First-principles data

We ran HISS on MgZnHg2S4 [I-42m] and found that its volume is 23.1 Å³ per atom.

We ran HSE06 hybrid DFT on Cs2Ga2SeTe3 [C2] and found that its volume is 38.7 Å³ per atom.